r2SCAN meta-GGA gives AlRh₅Sc₄ (P4/mmm) a reflectance at a wavelength of 450 nm of 32 %, a reflectance at a wavelength of 550 nm of 45 %, a reflectance at a wavelength of 633 nm of 55 % and a reflectance at a wavelength of 650 nm of 56 %.
r2SCAN meta-GGA gives Sn₃Nb₁₂Sb (Pmmm) a reflectance at a wavelength of 450 nm of 54 %, a reflectance at a wavelength of 550 nm of 54 %, a reflectance at a wavelength of 633 nm of 57 % and a reflectance at a wavelength of 650 nm of 57 %.
r2SCAN meta-GGA gives palladium silicide (Pd₂Si) (R3̄m) a reflectance at a wavelength of 450 nm of 43 %, a reflectance at a wavelength of 550 nm of 55 %, a reflectance at a wavelength of 633 nm of 53 % and a reflectance at a wavelength of 650 nm of 53 %.
r2SCAN meta-GGA predicts that SnZn₂Au₂ (I4/mmm) has a reflectance at a wavelength of 450 nm of 73 %, a reflectance at a wavelength of 550 nm of 73 %, a reflectance at a wavelength of 633 nm of 74 % and a reflectance at a wavelength of 650 nm of 75 %.